Relaxed structures from a DFT study of Ir(C2H4)2Cp adsorbed on Ir(111) precovered with 5.0 O per nm²

They can include metastable forms and reference structures, such as a clean host or a free molecule. Learned potentials proposed many of the starting structures, and made any amorphous part.

A slab (C9H13Ir151O8), relaxed in rev-vdW-DF2 with the first 100 atoms held:
181
Lattice="13.643 0 0 -6.8215 11.8152 0 0 0 32.5" pbc="T T F"
Ir 1.364 0.788 6
Ir 4.093 0.788 6
Ir 6.821 0.788 6
Ir 9.55 0.788 6
Ir 12.279 0.788 6
Ir 0 3.151 6
Ir 2.729 3.151 6
Ir 5.457 3.151 6
Ir 8.186 3.151 6
Ir 10.914 3.151 6
Ir -1.364 5.514 6
Ir 1.364 5.514 6
Ir 4.093 5.514 6
Ir 6.822 5.514 6
Ir 9.55 5.514 6
Ir -2.729 7.877 6
Ir 0 7.877 6
Ir 2.729 7.877 6
Ir 5.457 7.877 6
Ir 8.186 7.877 6
Ir -4.093 10.24 6
Ir -1.364 10.24 6
Ir 1.364 10.24 6
Ir 4.093 10.24 6
Ir 6.822 10.24 6
Ir 0 0 8.228
Ir 2.729 0 8.228
Ir 5.457 0 8.228
Ir 8.186 0 8.228
Ir 10.914 0 8.228
Ir -1.364 2.363 8.228
Ir 1.364 2.363 8.228
Ir 4.093 2.363 8.228
Ir 6.822 2.363 8.228
Ir 9.55 2.363 8.228
Ir -2.729 4.726 8.228
Ir 0 4.726 8.228
Ir 2.729 4.726 8.228
Ir 5.457 4.726 8.228
Ir 8.186 4.726 8.228
Ir -4.093 7.089 8.228
Ir -1.364 7.089 8.228
Ir 1.364 7.089 8.228
Ir 4.093 7.089 8.228
Ir 6.821 7.089 8.228
Ir -5.457 9.452 8.228
Ir -2.729 9.452 8.228
Ir 0 9.452 8.228
Ir 2.729 9.452 8.228
Ir 5.457 9.452 8.228
Ir 0 1.575 10.456
Ir 2.729 1.575 10.456
Ir 5.457 1.575 10.456
Ir 8.186 1.575 10.456
Ir 10.914 1.575 10.456
Ir -1.364 3.938 10.456
Ir 1.364 3.938 10.456
Ir 4.093 3.938 10.456
Ir 6.822 3.938 10.456
Ir 9.55 3.938 10.456
Ir -2.729 6.301 10.456
Ir 0 6.301 10.456
Ir 2.729 6.301 10.456
Ir 5.457 6.301 10.456
Ir 8.186 6.301 10.456
Ir -4.093 8.665 10.456
Ir -1.364 8.665 10.456
Ir 1.364 8.665 10.456
Ir 4.093 8.665 10.456
Ir 6.821 8.665 10.456
Ir -5.457 11.027 10.456
Ir -2.729 11.027 10.456
Ir 0 11.027 10.456
Ir 2.729 11.027 10.456
Ir 5.457 11.027 10.456
Ir 1.364 0.788 12.684
Ir 4.093 0.788 12.684
Ir 6.821 0.788 12.684
Ir 9.55 0.788 12.684
Ir 12.279 0.788 12.684
Ir 0 3.151 12.684
Ir 2.729 3.151 12.684
Ir 5.457 3.151 12.684
Ir 8.186 3.151 12.684
Ir 10.914 3.151 12.684
Ir -1.364 5.514 12.684
Ir 1.364 5.514 12.684
Ir 4.093 5.514 12.684
Ir 6.822 5.514 12.684
Ir 9.55 5.514 12.684
Ir -2.729 7.877 12.684
Ir 0 7.877 12.684
Ir 2.729 7.877 12.684
Ir 5.457 7.877 12.684
Ir 8.186 7.877 12.684
Ir -4.093 10.24 12.684
Ir -1.364 10.24 12.684
Ir 1.364 10.24 12.684
Ir 4.093 10.24 12.684
Ir 6.822 10.24 12.684
Ir 5.475 0.012 14.922
Ir 10.914 0.019 14.904
Ir -1.347 2.358 14.908
Ir 1.364 2.381 14.906
Ir 4.078 2.354 14.892
Ir 6.821 2.358 14.878
Ir 9.551 2.38 14.906
Ir -2.726 4.729 14.878
Ir -0.011 4.735 14.93
Ir 2.742 4.723 14.907
Ir 5.459 4.744 14.907
Ir 8.186 4.709 14.922
Ir -4.092 7.091 14.885
Ir -1.361 7.071 14.923
Ir 1.366 7.089 14.876
Ir 4.085 7.096 14.924
Ir 6.838 7.086 14.909
Ir -2.712 9.446 14.909
Ir 2.729 9.435 14.916
Ir 0 9.458 14.895
Ir 5.457 9.451 14.877
Ir 8.179 9.459 14.917
Ir -4.094 11.811 14.882
Ir 1.372 11.8 14.932
Ir 6.812 11.805 14.9
Ir 0.01 1.548 17.108
Ir 2.715 1.569 17.123
Ir 5.419 1.563 17.106
Ir 8.194 1.553 17.074
Ir 10.915 1.586 17.104
Ir -1.348 3.913 17.138
Ir 1.364 3.941 17.106
Ir 4.092 3.913 17.11
Ir 6.806 3.93 17.126
Ir -2.747 6.32 17.142
Ir 2.742 6.279 17.136
Ir 5.453 6.309 17.099
Ir 8.182 6.282 17.107
Ir -4.105 8.724 17.064
Ir -1.42 8.663 17.116
Ir 1.356 8.674 17.123
Ir -5.491 10.986 17.142
Ir -2.701 11.008 17.066
Ir 2.714 11.03 17.093
Ir 5.437 11.049 17.127
Ir 9.477 3.905 17.222
Ir -0.09 6.261 17.225
Ir 4.013 8.628 17.222
Ir 6.885 8.666 17.15
Ir -0.014 11.072 17.162
O 5.523 7.858 18.438
O -0.032 7.953 18.449
O 1.367 0.766 18.452
O 5.447 3.141 18.459
O 10.955 3.116 18.459
O 1.405 5.484 18.455
O 9.533 5.588 18.468
O 4.066 10.307 18.459
C 0.024 11.034 19.439
H 0.486 10.032 19.481
H 8.672 0.514 19.855
H -2.151 10.515 19.886
C 7.598 0.372 19.97
C -1.326 11.216 20.013
C 6.7 1.305 20.546
C 5.401 0.708 20.577
H 4.495 1.181 20.948
H 6.951 2.303 20.9
Ir -0.057 11.204 21.811
H -0.855 8.646 22.163
H 2.614 11.505 22.206
H -2.567 10.44 22.541
C 1.821 11.045 22.802
C -0.645 9.459 22.865
H 2.048 10.034 23.144
C -1.619 10.472 23.085
C 7.77 0.058 23.568
H 7.897 1.143 23.57
H 0.041 9.191 23.673
H -1.667 10.997 24.041
H 0.501 11.478 24.485

A slab (C9H13Ir151O8), relaxed in rev-vdW-DF2 with the first 100 atoms held:
181
Lattice="13.643 0 0 -6.8215 11.8152 0 0 0 32.5" pbc="T T F"
Ir 1.364 0.788 6
Ir 4.093 0.788 6
Ir 6.821 0.788 6
Ir 9.55 0.788 6
Ir 12.279 0.788 6
Ir 0 3.151 6
Ir 2.729 3.151 6
Ir 5.457 3.151 6
Ir 8.186 3.151 6
Ir 10.914 3.151 6
Ir -1.364 5.514 6
Ir 1.364 5.514 6
Ir 4.093 5.514 6
Ir 6.822 5.514 6
Ir 9.55 5.514 6
Ir -2.729 7.877 6
Ir 0 7.877 6
Ir 2.729 7.877 6
Ir 5.457 7.877 6
Ir 8.186 7.877 6
Ir -4.093 10.24 6
Ir -1.364 10.24 6
Ir 1.364 10.24 6
Ir 4.093 10.24 6
Ir 6.822 10.24 6
Ir 0 0 8.228
Ir 2.729 0 8.228
Ir 5.457 0 8.228
Ir 8.186 0 8.228
Ir 10.914 0 8.228
Ir -1.364 2.363 8.228
Ir 1.364 2.363 8.228
Ir 4.093 2.363 8.228
Ir 6.822 2.363 8.228
Ir 9.55 2.363 8.228
Ir -2.729 4.726 8.228
Ir 0 4.726 8.228
Ir 2.729 4.726 8.228
Ir 5.457 4.726 8.228
Ir 8.186 4.726 8.228
Ir -4.093 7.089 8.228
Ir -1.364 7.089 8.228
Ir 1.364 7.089 8.228
Ir 4.093 7.089 8.228
Ir 6.821 7.089 8.228
Ir -5.457 9.452 8.228
Ir -2.729 9.452 8.228
Ir 0 9.452 8.228
Ir 2.729 9.452 8.228
Ir 5.457 9.452 8.228
Ir 0 1.575 10.456
Ir 2.729 1.575 10.456
Ir 5.457 1.575 10.456
Ir 8.186 1.575 10.456
Ir 10.914 1.575 10.456
Ir -1.364 3.938 10.456
Ir 1.364 3.938 10.456
Ir 4.093 3.938 10.456
Ir 6.822 3.938 10.456
Ir 9.55 3.938 10.456
Ir -2.729 6.301 10.456
Ir 0 6.301 10.456
Ir 2.729 6.301 10.456
Ir 5.457 6.301 10.456
Ir 8.186 6.301 10.456
Ir -4.093 8.665 10.456
Ir -1.364 8.665 10.456
Ir 1.364 8.665 10.456
Ir 4.093 8.665 10.456
Ir 6.821 8.665 10.456
Ir -5.457 11.027 10.456
Ir -2.729 11.027 10.456
Ir 0 11.027 10.456
Ir 2.729 11.027 10.456
Ir 5.457 11.027 10.456
Ir 1.364 0.788 12.684
Ir 4.093 0.788 12.684
Ir 6.821 0.788 12.684
Ir 9.55 0.788 12.684
Ir 12.279 0.788 12.684
Ir 0 3.151 12.684
Ir 2.729 3.151 12.684
Ir 5.457 3.151 12.684
Ir 8.186 3.151 12.684
Ir 10.914 3.151 12.684
Ir -1.364 5.514 12.684
Ir 1.364 5.514 12.684
Ir 4.093 5.514 12.684
Ir 6.822 5.514 12.684
Ir 9.55 5.514 12.684
Ir -2.729 7.877 12.684
Ir 0 7.877 12.684
Ir 2.729 7.877 12.684
Ir 5.457 7.877 12.684
Ir 8.186 7.877 12.684
Ir -4.093 10.24 12.684
Ir -1.364 10.24 12.684
Ir 1.364 10.24 12.684
Ir 4.093 10.24 12.684
Ir 6.822 10.24 12.684
Ir 2.728 0 14.877
Ir 5.452 0.006 14.916
Ir 8.196 0.007 14.934
Ir 10.915 0.02 14.909
Ir -1.346 2.353 14.906
Ir 1.366 2.38 14.902
Ir 4.079 2.354 14.899
Ir 6.823 2.358 14.898
Ir 9.542 2.376 14.916
Ir -2.728 4.729 14.872
Ir -0.013 4.718 14.905
Ir 2.742 4.72 14.909
Ir 5.46 4.742 14.907
Ir 8.189 4.709 14.919
Ir -4.089 7.105 14.906
Ir -1.364 7.072 14.917
Ir 1.361 7.085 14.88
Ir 4.084 7.095 14.92
Ir 6.837 7.082 14.911
Ir 2.744 9.445 14.903
Ir -2.728 9.455 14.882
Ir -0.001 9.452 14.891
Ir 5.461 9.454 14.877
Ir 8.176 9.458 14.925
Ir 6.824 11.797 14.923
Ir 5.415 1.535 17.109
Ir 0.01 1.569 17.102
Ir 2.713 1.597 17.129
Ir 10.922 1.591 17.079
Ir -1.348 3.914 17.13
Ir 4.094 3.917 17.116
Ir 6.806 3.94 17.117
Ir 1.352 3.959 17.112
Ir 2.713 6.294 17.126
Ir 5.442 6.303 17.099
Ir 8.191 6.289 17.1
Ir -2.7 6.355 17.145
Ir -1.329 8.621 17.072
Ir 6.837 8.639 17.139
Ir -4.1 8.682 17.101
Ir 1.335 8.681 17.075
Ir -0.031 11.007 17.061
Ir 2.698 11.014 17.104
Ir 5.439 11.05 17.132
Ir 8.186 1.531 17.181
Ir 9.496 3.919 17.204
Ir -0.06 6.3 17.154
Ir 4.021 8.619 17.221
Ir -5.535 10.984 17.226
Ir -2.671 11.03 17.157
O 1.338 5.529 18.449
O -4.021 10.221 18.444
O 1.353 0.849 18.46
O 5.455 3.135 18.453
O 10.951 3.118 18.462
O 9.559 5.599 18.451
O 5.504 7.832 18.461
O 4.07 10.296 18.453
C 8.161 1.528 19.464
H 8.165 2.633 19.496
H 5.964 1.143 19.917
H 10.355 1.068 19.885
C 6.996 0.817 20.024
C 9.312 0.793 20.029
C 0.595 11.408 20.602
C 2.025 11.394 20.613
H -0.056 10.626 20.986
H 2.654 10.588 20.985
Ir 8.2 1.378 21.827
H 10.086 3.293 22.121
H 5.683 2.321 22.229
H 10.787 0.926 22.545
C 6.605 2.388 22.812
C 9.53 2.684 22.841
C 9.936 1.343 23.088
H 6.864 3.402 23.126
H 6.418 0.366 23.634
C 7.021 1.276 23.602
H 9.049 3.254 23.64
H 9.748 0.875 24.057
H 7.61 1.451 24.508

A slab (C9H13Ir151O8), relaxed in rev-vdW-DF2 with the first 100 atoms held:
181
Lattice="13.643 0 0 -6.8215 11.8152 0 0 0 32.5" pbc="T T F"
Ir 1.364 0.788 6
Ir 4.093 0.788 6
Ir 6.821 0.788 6
Ir 9.55 0.788 6
Ir 12.279 0.788 6
Ir 0 3.151 6
Ir 2.729 3.151 6
Ir 5.457 3.151 6
Ir 8.186 3.151 6
Ir 10.914 3.151 6
Ir -1.364 5.514 6
Ir 1.364 5.514 6
Ir 4.093 5.514 6
Ir 6.822 5.514 6
Ir 9.55 5.514 6
Ir -2.729 7.877 6
Ir 0 7.877 6
Ir 2.729 7.877 6
Ir 5.457 7.877 6
Ir 8.186 7.877 6
Ir -4.093 10.24 6
Ir -1.364 10.24 6
Ir 1.364 10.24 6
Ir 4.093 10.24 6
Ir 6.822 10.24 6
Ir 0 0 8.228
Ir 2.729 0 8.228
Ir 5.457 0 8.228
Ir 8.186 0 8.228
Ir 10.914 0 8.228
Ir -1.364 2.363 8.228
Ir 1.364 2.363 8.228
Ir 4.093 2.363 8.228
Ir 6.822 2.363 8.228
Ir 9.55 2.363 8.228
Ir -2.729 4.726 8.228
Ir 0 4.726 8.228
Ir 2.729 4.726 8.228
Ir 5.457 4.726 8.228
Ir 8.186 4.726 8.228
Ir -4.093 7.089 8.228
Ir -1.364 7.089 8.228
Ir 1.364 7.089 8.228
Ir 4.093 7.089 8.228
Ir 6.821 7.089 8.228
Ir -5.457 9.452 8.228
Ir -2.729 9.452 8.228
Ir 0 9.452 8.228
Ir 2.729 9.452 8.228
Ir 5.457 9.452 8.228
Ir 0 1.575 10.456
Ir 2.729 1.575 10.456
Ir 5.457 1.575 10.456
Ir 8.186 1.575 10.456
Ir 10.914 1.575 10.456
Ir -1.364 3.938 10.456
Ir 1.364 3.938 10.456
Ir 4.093 3.938 10.456
Ir 6.822 3.938 10.456
Ir 9.55 3.938 10.456
Ir -2.729 6.301 10.456
Ir 0 6.301 10.456
Ir 2.729 6.301 10.456
Ir 5.457 6.301 10.456
Ir 8.186 6.301 10.456
Ir -4.093 8.665 10.456
Ir -1.364 8.665 10.456
Ir 1.364 8.665 10.456
Ir 4.093 8.665 10.456
Ir 6.821 8.665 10.456
Ir -5.457 11.027 10.456
Ir -2.729 11.027 10.456
Ir 0 11.027 10.456
Ir 2.729 11.027 10.456
Ir 5.457 11.027 10.456
Ir 1.364 0.788 12.684
Ir 4.093 0.788 12.684
Ir 6.821 0.788 12.684
Ir 9.55 0.788 12.684
Ir 12.279 0.788 12.684
Ir 0 3.151 12.684
Ir 2.729 3.151 12.684
Ir 5.457 3.151 12.684
Ir 8.186 3.151 12.684
Ir 10.914 3.151 12.684
Ir -1.364 5.514 12.684
Ir 1.364 5.514 12.684
Ir 4.093 5.514 12.684
Ir 6.822 5.514 12.684
Ir 9.55 5.514 12.684
Ir -2.729 7.877 12.684
Ir 0 7.877 12.684
Ir 2.729 7.877 12.684
Ir 5.457 7.877 12.684
Ir 8.186 7.877 12.684
Ir -4.093 10.24 12.684
Ir -1.364 10.24 12.684
Ir 1.364 10.24 12.684
Ir 4.093 10.24 12.684
Ir 6.822 10.24 12.684
Ir 5.459 0.018 14.897
Ir 10.919 0.016 14.902
Ir 4.094 2.349 14.918
Ir -1.353 2.362 14.907
Ir 1.365 2.38 14.91
Ir 6.824 2.37 14.873
Ir 9.538 2.355 14.896
Ir -0.015 4.734 14.921
Ir 2.743 4.72 14.911
Ir 5.464 4.746 14.905
Ir 8.191 4.718 14.921
Ir 10.907 4.736 14.891
Ir -1.36 7.078 14.911
Ir 1.363 7.09 14.877
Ir 4.081 7.096 14.921
Ir 6.835 7.085 14.9
Ir 9.541 7.09 14.915
Ir -5.453 9.449 14.937
Ir -2.724 9.435 14.921
Ir 2.734 9.432 14.922
Ir 0.002 9.47 14.901
Ir 5.463 9.451 14.875
Ir -4.097 11.808 14.882
Ir 1.384 11.804 14.904
Ir 6.809 11.805 14.9
Ir 8.203 1.543 17.129
Ir 0 1.558 17.116
Ir 2.716 1.566 17.126
Ir 10.905 1.589 17.109
Ir -1.377 3.929 17.13
Ir 1.35 3.943 17.098
Ir 4.095 3.921 17.099
Ir 9.503 3.899 17.105
Ir 6.836 3.964 17.136
Ir 8.188 6.235 17.148
Ir -2.762 6.325 17.141
Ir 2.742 6.275 17.136
Ir 5.441 6.314 17.097
Ir -4.092 8.697 17.137
Ir -1.362 8.692 17.081
Ir 1.35 8.689 17.131
Ir 6.861 8.675 17.138
Ir -5.494 11.003 17.128
Ir -2.716 11.004 17.069
Ir -0.002 11.044 17.095
Ir 2.74 11.018 17.097
Ir 5.443 11.049 17.128
Ir 5.387 1.541 17.22
Ir -0.065 6.259 17.222
Ir 4.013 8.62 17.223
O 5.506 7.854 18.445
O 1.358 0.774 18.455
O 6.866 0.753 18.455
O 5.46 3.228 18.454
O 10.89 3.163 18.454
O 1.414 5.472 18.466
O -0.035 7.94 18.453
O 4.083 10.298 18.459
C -3.445 6.705 19.171
C 8.788 6.163 19.283
C -3.619 8.205 19.323
H -2.771 8.857 19.549
H 8.669 5.123 19.606
H -2.614 6.178 19.682
C 8.711 8.443 19.925
C 8.013 7.203 20.005
H -5.339 9.429 20.145
H 6.955 7.107 20.243
Ir -4.039 7.211 21.496
H -1.384 6.581 21.611
C -2.144 6.698 22.39
H -2.068 8.882 22.36
H 7.231 7.968 22.546
H 7.949 5.574 22.848
C -2.527 7.995 22.806
C 8.21 7.749 22.979
H -2.227 5.853 23.078
C 8.62 6.385 23.146
H 8.571 8.519 23.664
H -2.908 8.148 23.82
H 9.293 6.127 23.969

A slab (C9H13Ir151O8), relaxed in rev-vdW-DF2 with the first 100 atoms held:
181
Lattice="13.643 0 0 -6.8215 11.8152 0 0 0 32.5" pbc="T T F"
Ir 1.364 0.788 6
Ir 4.093 0.788 6
Ir 6.821 0.788 6
Ir 9.55 0.788 6
Ir 12.279 0.788 6
Ir 0 3.151 6
Ir 2.729 3.151 6
Ir 5.457 3.151 6
Ir 8.186 3.151 6
Ir 10.914 3.151 6
Ir -1.364 5.514 6
Ir 1.364 5.514 6
Ir 4.093 5.514 6
Ir 6.822 5.514 6
Ir 9.55 5.514 6
Ir -2.729 7.877 6
Ir 0 7.877 6
Ir 2.729 7.877 6
Ir 5.457 7.877 6
Ir 8.186 7.877 6
Ir -4.093 10.24 6
Ir -1.364 10.24 6
Ir 1.364 10.24 6
Ir 4.093 10.24 6
Ir 6.822 10.24 6
Ir 0 0 8.228
Ir 2.729 0 8.228
Ir 5.457 0 8.228
Ir 8.186 0 8.228
Ir 10.914 0 8.228
Ir -1.364 2.363 8.228
Ir 1.364 2.363 8.228
Ir 4.093 2.363 8.228
Ir 6.822 2.363 8.228
Ir 9.55 2.363 8.228
Ir -2.729 4.726 8.228
Ir 0 4.726 8.228
Ir 2.729 4.726 8.228
Ir 5.457 4.726 8.228
Ir 8.186 4.726 8.228
Ir -4.093 7.089 8.228
Ir -1.364 7.089 8.228
Ir 1.364 7.089 8.228
Ir 4.093 7.089 8.228
Ir 6.821 7.089 8.228
Ir -5.457 9.452 8.228
Ir -2.729 9.452 8.228
Ir 0 9.452 8.228
Ir 2.729 9.452 8.228
Ir 5.457 9.452 8.228
Ir 0 1.575 10.456
Ir 2.729 1.575 10.456
Ir 5.457 1.575 10.456
Ir 8.186 1.575 10.456
Ir 10.914 1.575 10.456
Ir -1.364 3.938 10.456
Ir 1.364 3.938 10.456
Ir 4.093 3.938 10.456
Ir 6.822 3.938 10.456
Ir 9.55 3.938 10.456
Ir -2.729 6.301 10.456
Ir 0 6.301 10.456
Ir 2.729 6.301 10.456
Ir 5.457 6.301 10.456
Ir 8.186 6.301 10.456
Ir -4.093 8.665 10.456
Ir -1.364 8.665 10.456
Ir 1.364 8.665 10.456
Ir 4.093 8.665 10.456
Ir 6.821 8.665 10.456
Ir -5.457 11.027 10.456
Ir -2.729 11.027 10.456
Ir 0 11.027 10.456
Ir 2.729 11.027 10.456
Ir 5.457 11.027 10.456
Ir 1.364 0.788 12.684
Ir 4.093 0.788 12.684
Ir 6.821 0.788 12.684
Ir 9.55 0.788 12.684
Ir 12.279 0.788 12.684
Ir 0 3.151 12.684
Ir 2.729 3.151 12.684
Ir 5.457 3.151 12.684
Ir 8.186 3.151 12.684
Ir 10.914 3.151 12.684
Ir -1.364 5.514 12.684
Ir 1.364 5.514 12.684
Ir 4.093 5.514 12.684
Ir 6.822 5.514 12.684
Ir 9.55 5.514 12.684
Ir -2.729 7.877 12.684
Ir 0 7.877 12.684
Ir 2.729 7.877 12.684
Ir 5.457 7.877 12.684
Ir 8.186 7.877 12.684
Ir -4.093 10.24 12.684
Ir -1.364 10.24 12.684
Ir 1.364 10.24 12.684
Ir 4.093 10.24 12.684
Ir 6.822 10.24 12.684
Ir 5.473 0.011 14.922
Ir 10.915 0.019 14.903
Ir -1.347 2.358 14.906
Ir 1.364 2.382 14.906
Ir 4.077 2.355 14.889
Ir 6.821 2.358 14.877
Ir 9.551 2.38 14.908
Ir -2.725 4.731 14.877
Ir -0.01 4.735 14.929
Ir 2.743 4.724 14.908
Ir 5.459 4.744 14.906
Ir 8.187 4.71 14.923
Ir -4.092 7.091 14.885
Ir -1.361 7.073 14.926
Ir 1.365 7.09 14.878
Ir 4.085 7.096 14.924
Ir 6.838 7.086 14.909
Ir -2.711 9.446 14.909
Ir 2.729 9.435 14.915
Ir -0.001 9.461 14.901
Ir 5.458 9.451 14.876
Ir 8.18 9.459 14.917
Ir -4.096 11.812 14.881
Ir 1.372 11.8 14.93
Ir 6.812 11.806 14.899
Ir 0.008 1.548 17.107
Ir 2.713 1.569 17.124
Ir 5.405 1.563 17.098
Ir 8.2 1.556 17.074
Ir 10.918 1.585 17.103
Ir -1.347 3.912 17.138
Ir 1.363 3.943 17.105
Ir 4.093 3.912 17.11
Ir 6.806 3.931 17.122
Ir -2.747 6.322 17.141
Ir 2.741 6.281 17.136
Ir 5.453 6.308 17.099
Ir 8.182 6.283 17.108
Ir -4.104 8.726 17.064
Ir -1.422 8.673 17.126
Ir 1.355 8.68 17.129
Ir 6.886 8.666 17.149
Ir -5.49 10.987 17.141
Ir -2.697 11.007 17.068
Ir 2.717 11.028 17.085
Ir 5.442 11.049 17.125
Ir 9.48 3.909 17.221
Ir -0.09 6.255 17.221
Ir 4.014 8.627 17.221
Ir -0.006 11.082 17.168
O 1.364 0.767 18.448
O -0.038 7.936 18.442
O 5.523 7.858 18.438
O 5.452 3.132 18.462
O 10.954 3.113 18.462
O 1.407 5.484 18.458
O 9.534 5.59 18.468
O 4.075 10.304 18.455
H -1.027 11.152 19.526
C 0.064 11.301 19.454
H 7.005 1.767 19.621
C 7.466 0.799 19.822
H 0.789 9.259 20.138
C 0.955 10.334 20.12
C 8.75 0.587 20.415
C 2.12 10.996 20.582
H 9.468 1.365 20.669
H 3.004 10.519 20.995
Ir 0.282 11.675 21.785
H 4.958 1.504 21.952
H 7.22 2.553 22.161
H -0.284 9.129 22.547
C 5.663 1.124 22.698
C 6.943 1.73 22.825
C -0.454 10.102 23.014
H -1.478 10.262 23.357
H 5.191 0.677 23.578
H 1.61 10.291 23.728
C 0.624 10.76 23.678
H 7.465 1.731 23.784
H 0.409 11.43 24.516

A slab (C9H13Ir151O8), relaxed in rev-vdW-DF2 with the first 100 atoms held:
181
Lattice="13.643 0 0 -6.8215 11.8152 0 0 0 32.5" pbc="T T F"
Ir 1.364 0.788 6
Ir 4.093 0.788 6
Ir 6.821 0.788 6
Ir 9.55 0.788 6
Ir 12.279 0.788 6
Ir 0 3.151 6
Ir 2.729 3.151 6
Ir 5.457 3.151 6
Ir 8.186 3.151 6
Ir 10.914 3.151 6
Ir -1.364 5.514 6
Ir 1.364 5.514 6
Ir 4.093 5.514 6
Ir 6.822 5.514 6
Ir 9.55 5.514 6
Ir -2.729 7.877 6
Ir 0 7.877 6
Ir 2.729 7.877 6
Ir 5.457 7.877 6
Ir 8.186 7.877 6
Ir -4.093 10.24 6
Ir -1.364 10.24 6
Ir 1.364 10.24 6
Ir 4.093 10.24 6
Ir 6.822 10.24 6
Ir 0 0 8.228
Ir 2.729 0 8.228
Ir 5.457 0 8.228
Ir 8.186 0 8.228
Ir 10.914 0 8.228
Ir -1.364 2.363 8.228
Ir 1.364 2.363 8.228
Ir 4.093 2.363 8.228
Ir 6.822 2.363 8.228
Ir 9.55 2.363 8.228
Ir -2.729 4.726 8.228
Ir 0 4.726 8.228
Ir 2.729 4.726 8.228
Ir 5.457 4.726 8.228
Ir 8.186 4.726 8.228
Ir -4.093 7.089 8.228
Ir -1.364 7.089 8.228
Ir 1.364 7.089 8.228
Ir 4.093 7.089 8.228
Ir 6.821 7.089 8.228
Ir -5.457 9.452 8.228
Ir -2.729 9.452 8.228
Ir 0 9.452 8.228
Ir 2.729 9.452 8.228
Ir 5.457 9.452 8.228
Ir 0 1.575 10.456
Ir 2.729 1.575 10.456
Ir 5.457 1.575 10.456
Ir 8.186 1.575 10.456
Ir 10.914 1.575 10.456
Ir -1.364 3.938 10.456
Ir 1.364 3.938 10.456
Ir 4.093 3.938 10.456
Ir 6.822 3.938 10.456
Ir 9.55 3.938 10.456
Ir -2.729 6.301 10.456
Ir 0 6.301 10.456
Ir 2.729 6.301 10.456
Ir 5.457 6.301 10.456
Ir 8.186 6.301 10.456
Ir -4.093 8.665 10.456
Ir -1.364 8.665 10.456
Ir 1.364 8.665 10.456
Ir 4.093 8.665 10.456
Ir 6.821 8.665 10.456
Ir -5.457 11.027 10.456
Ir -2.729 11.027 10.456
Ir 0 11.027 10.456
Ir 2.729 11.027 10.456
Ir 5.457 11.027 10.456
Ir 1.364 0.788 12.684
Ir 4.093 0.788 12.684
Ir 6.821 0.788 12.684
Ir 9.55 0.788 12.684
Ir 12.279 0.788 12.684
Ir 0 3.151 12.684
Ir 2.729 3.151 12.684
Ir 5.457 3.151 12.684
Ir 8.186 3.151 12.684
Ir 10.914 3.151 12.684
Ir -1.364 5.514 12.684
Ir 1.364 5.514 12.684
Ir 4.093 5.514 12.684
Ir 6.822 5.514 12.684
Ir 9.55 5.514 12.684
Ir -2.729 7.877 12.684
Ir 0 7.877 12.684
Ir 2.729 7.877 12.684
Ir 5.457 7.877 12.684
Ir 8.186 7.877 12.684
Ir -4.093 10.24 12.684
Ir -1.364 10.24 12.684
Ir 1.364 10.24 12.684
Ir 4.093 10.24 12.684
Ir 6.822 10.24 12.684
Ir 2.728 0.016 14.893
Ir 8.189 0.015 14.907
Ir -1.362 2.378 14.905
Ir 1.367 2.367 14.88
Ir 4.106 2.364 14.91
Ir 6.813 2.37 14.875
Ir 9.532 2.355 14.901
Ir 0.008 4.735 14.924
Ir 2.734 4.739 14.911
Ir 5.456 4.728 14.934
Ir 8.181 4.731 14.881
Ir 10.898 4.721 14.906
Ir -4.079 7.097 14.916
Ir -1.368 7.088 14.873
Ir 1.349 7.079 14.906
Ir 4.094 7.079 14.875
Ir 6.823 7.082 14.882
Ir -2.719 9.445 14.901
Ir 2.728 9.436 14.929
Ir 5.444 9.449 14.917
Ir 8.176 9.443 14.901
Ir 0.017 9.463 14.932
Ir -1.379 11.805 14.904
Ir 4.106 11.814 14.904
Ir 6.826 11.799 14.921
Ir -0.014 1.571 17.06
Ir 2.739 1.584 17.127
Ir 5.443 1.55 17.129
Ir 10.94 1.591 17.064
Ir -1.361 3.897 17.114
Ir 1.375 3.941 17.131
Ir 9.542 3.924 17.11
Ir 4.145 3.961 17.142
Ir -2.79 6.3 17.149
Ir 2.726 6.282 17.134
Ir 8.234 6.327 17.067
Ir -4.078 8.623 17.131
Ir -1.369 8.693 17.116
Ir 6.829 8.658 17.095
Ir -2.754 11.02 17.103
Ir -0.007 11.041 17.107
Ir 2.754 11.046 17.071
Ir -5.462 11.051 17.118
Ir 8.236 1.559 17.209
Ir 6.788 3.986 17.165
Ir 0.014 6.244 17.207
Ir 5.505 6.247 17.157
Ir 1.365 8.735 17.195
Ir 4.109 8.688 17.173
Ir 5.466 11.052 17.165
O 2.746 3.159 18.445
O -1.464 5.459 18.445
O 2.732 7.844 18.448
O 5.523 7.843 18.444
O -0.056 7.915 18.442
O -4.112 10.225 18.442
O 6.777 0.751 18.467
O 8.166 3.23 18.453
C 5.365 11.042 19.482
H 6.103 10.235 19.589
H -0.183 1.086 19.824
C 12.487 0.6 19.921
H 3.442 9.884 19.876
C 3.971 10.836 19.913
C 10.218 0.271 20.271
C 11.26 1.252 20.267
H 9.17 0.453 20.504
H 11.139 2.308 20.5
Ir 5.004 11.492 21.8
H -0.274 1.832 22.422
H 3.709 9.173 22.371
H -6.013 11.386 22.452
C 12.94 1.033 23.032
C 4.364 9.823 22.957
C 6.725 11.562 23.041
H 2.789 11.285 23.385
H 5.184 9.3 23.456
C 3.84 11.022 23.525
H 12.371 1.385 23.896
H 6.639 10.935 23.933
H 4.278 11.414 24.448
